KLiCrO₄(100) (space group #82), 8.3 Å slab | HSE12s | computed band gap E_g: 4.6 eV
Cs₃TcO₄ (space group #121) | vdW-DF2 | computed band gap E_g: 0.7 eV
Y3RhIn2Al3 (space group P-62m), (10-10) surface, 6.2 Å film | LDA | computed band gap E_g: 0.0 eV
AsO (space group #2) | rVV10 | computed band gap E_g: 0.0 eV
SrLa₄Se₅(110) (space group #139), 9.1 Å slab | HSEsol | computed band gap E_g: 0.0 eV
InGaSe2 (space group P3m1) | r2SCAN+D4 | computed band gap E_g: 0.9 eV
AuAsO4 (space group I-4), (100) surface, 12.1 Å film | HSE06 | computed band gap E_g: 3.4 eV
SrTeF₆ (space group #12) | LDA | computed band gap E_g: 4.3 eV
Ta₅W₄Pt(110) (space group #123), 6.9 Å slab | SG4 | computed band gap E_g: 0.0 eV
ZrSnO4 (space group C2/c) | HISS | computed band gap E_g: 6.2 eV
Hf2RuSi2 (space group C2/m), (010) surface, 6.0 Å film | HISS | computed band gap E_g: 0.0 eV
ScZr₂Zn₆, (101̄0)-oriented slab, approximately 13 Å in thickness, {11-20}-oriented in the parent hexagonal frame, lithium in place of the outermost zinc | HSE06 | computed band gap E_g: 0.0 eV
MgTi₅(112̄0) (space group #187), 7.3 Å slab | HISS | computed band gap E_g: 0.0 eV
B2 ScCo(110), 8.7 Å slab | r2SCAN | computed band gap E_g: 0.0 eV [experiment: bulk ScCo (CsCl type, Pm-3m): band gap = 0 eV (a metal, no gap)]
BaCuBiSe₃(010) (space group #11), 6.2 Å slab | r2SCAN+SOC | computed band gap E_g: 0.6 eV
BaCa₂Au₂(110) (space group #36), 8.3 Å slab | HSE06 | computed band gap E_g: 0.0 eV